* methylated a-SiO<sub>2</sub> slab modeling SiOCH, bearing 2.8 Si-CH<sub>3</sub> groups and 1.4 OH groups per nm², reaction Ru(dmbd)(CO)3 → Ru(dmbd)(CO)2* + CO (Ru(dmbd)(CO)3 = tricarbonyl(2,3-dimethylbutadiene)ruthenium), in-plane cell area 1.45 nm², pressure of the gas 10 Pa: transition-state theory on r2SCAN+rVV10 (remark: this method missed its lab check on sticking probabilities; one patch of a glass that a learned potential made; the slab may have a lower form) Arrhenius activation energy for reaction from the adsorbed state (250 °C) 1.59 eV, log10 of the attempt frequency for reaction from the adsorbed state in s⁻¹ at 250 °C 13.1, log k (base 10, k in s⁻¹) for the surface reaction from the adsorbed state at 250 °C -2.2, base-10 logarithm of the reverse rate coefficient in s⁻¹ at 250 °C 9.4, decadic logarithm of the reaction probability per incident molecule at 250 °C -15.3
* molecular O<sub>2</sub> at an interstitial site in a-InGaZnO<sub>4</sub>, adjacent to a void, where the 0 charge state is a spin-triplet O<sub>2</sub> molecule with one O coordinated to In at 2.62 Å and the other to no cation, E<sub>F</sub> at the conduction band edge, with respect to gaseous O<sub>2</sub>: HSE06 (remark: a learned potential made the glass; not checked against measurements, and a related check on crystals missed; without dispersion; one site in one model) E<sub>form</sub>, charge state 0 0.78 eV, E<sub>form</sub>, charge state -1 0.14 eV
* amorphous HfO<sub>2</sub> with 6.7 OH per 100 Å² of surface, reaction Hthd → thd* + H* (by O-H scission; Hthd = 2,2,6,6-tetramethyl-3,5-heptanedione (enol)), in-plane cell area 2.39 nm², pressure of the gas 10 Pa: transition-state theory on r2SCAN+rVV10 (remark: this method missed its lab check on sticking probabilities; a lower path may exist; an unconfirmed saddle; one patch of a glass that a learned potential made; other bonds change too; with estimated vibrations) log10 of the attempt frequency for reaction from the adsorbed state in s⁻¹ at 250 °C 13.0, log k (base 10, k in s⁻¹) for the surface reaction from the adsorbed state at 250 °C 12.8
* CCHCH2CCCH2CH2CO adsorbed on Ru(0001): rev-vdW-DF2 closest C(ads)–Ru(surf) contact 1.95 angstrom, closest O(ads)–Ru(surf) contact 2.15 angstrom, longest carbon-carbon bond length in the adsorbate 1.54 angstrom, intra-adsorbate C–O bond length 1.27 angstrom
* Si, H<sub>i</sub>-Bi<sub>Si</sub>, charge state 0, C_3v symmetry: RPBE at r2SCAN's lattice defect bond length d_H-Si from a single-k-point calculation in the 64-site supercell 1.556 angstrom
* amorphous-phase Ga<sub>2</sub>O<sub>3</sub>, Ga atom (neighbours O at 1.85, 1.89, 1.95 and 2.32 Å; nearest metal Ga at 2.89 Å; 2.04 Å from the defect) with the most spin in its sphere at an O vacancy holding one H (charge 0; as H on metal; the missing O was bonded to 3 Ga; nearest metals Ga at 1.6 Å, Ga at 2.0 Å, Ga at 2.1 Å, Ga at 3.3 Å and Ga at 3.4 Å): r2SCAN (remark: not checked against measurements; a learned potential made the glass; this method's Ga and In couplings were 30 to 70% too small in two measured radicals; the isotropic part lacks core polarization; this form is never the stable one in HSE06) ⁶⁹Ga isotropic hyperfine coupling constant 1823 MHz, smallest-magnitude principal component of the ⁶⁹Ga HFC tensor 1766 MHz, intermediate-magnitude principal value of the ⁶⁹Ga hyperfine tensor 1770 MHz, largest-magnitude ⁶⁹Ga A-tensor principal component 1932 MHz
* one added water molecule (whole or as two hydroxyls) in amorphous In-Ga-Zn oxide (In:Ga:Zn = 5:1:6), at a site beside a void where it rests at charge 0 as two hydroxyls, with O bonded to Zn at 2.06 Å, In at 2.23 Å, In at 2.42 Å, and O bonded to Zn at 1.93 Å, Zn at 1.98 Å, Zn at 2.13 Å: HSE06 (relaxed in HSE06) (remark: a learned potential made the glass; not checked against measurements, and a related check on crystals missed; one site in one model) energy of the dissociated state (two OH groups) relative to the molecular state -1.10 eV
* atomic F adsorbed on hydroxylated anatase TiO2(001), with 4.7 terminal OH per nm², coverage of 0.78 nm⁻²: ωB97M-V//r2SCAN+rVV10 (remark: not checked against measurements; the real surface's reconstruction is left out) E<sub>slab</sub>+ads − E<sub>slab</sub> − E<sub>ads</sub>,free -1.74 eV, adsorption energy E<sub>ads</sub>, with ½ E(F<sub>2</sub>) as the adsorbate reference -0.92 eV
* decomposition of surface-bound SiHF<sub>3</sub> to SiHF<sub>2</sub>* and F* on Ru/Si-terminated CsCl-type RuSi (110): r2SCAN+rVV10//rev-vdW-DF2 (remark: the same calculation in rev-vdW-DF2 missed its lab check; a pose with a barely broken bond is lower; the barrier may be too low, as DFT didn't follow the whole path; it probably has a faster way to split; DFT didn't follow the whole path) activation energy (E<sub>a</sub>) relative to the adsorbed reactant state 1.02 eV
* Ge grain-boundary diffusion in fcc Cu along the Σ5 (210)[001] symmetric tilt boundary: PBEsol (remark: the same calculation in r2SCAN missed its lab check) E<sub>segr</sub> vs the solute in its ground-state site in bulk Cu (<0 = bound) -0.41 eV
* 4-formula-unit SrTiO<sub>3</sub> perovskite supercell with 3 Ba substituted for Sr, lowest arrangement found, (110) film at +2% biaxial strain, space group Pm, pseudocubic axes a ≤ b: LDA (remark: not checked against measurements; for one orientation of the dopants; omits the quantum motion that keeps real SrTiO3 non-polar; includes local shifts around the defects) mean polar off-centring of titanium along the a axis 0.082 angstrom, average Ti polar off-centering along b 0.082 angstrom, average Ti polar off-centering along c 0.129 angstrom
* the second transition state in the aqueous oxidation of the Si-Si bond of Si(SiH3)F2-SiH3 (a cluster model of silicon) by Cl2, 3 further explicit waters, etchant at 1 mol/L, multistep oxidation; at this point: Si-Cl forms, Si-Si breaks and Cl-Cl breaks: B3LYP-D4/C-PCM internuclear distance of the scissile Si–Si bond to the leaving group 2.435 angstrom, modulus of the imaginary frequency ω<sub>i</sub> 99 cm⁻¹